DFT results

SrCa3Ni4 intermetallic in No. 156 by r²SCAN => bulk modulus K 32 GPa
iridium magnesium silicide (Ir4Mg3Si) in No. 139, same cell size and shape as Ir4Zn3Si by r²SCAN => elastic constant C33 377.3 GPa, elastic constant C44 130.4 GPa, Poisson's ratio (Voigt–Reuss–Hill average) 0.276, longitudinal sound velocity v_l (polycrystalline) 5.525 km s⁻¹, polycrystalline transverse sound velocity 3.075 km s⁻¹, Debye temperature from elastic constants 430.6 K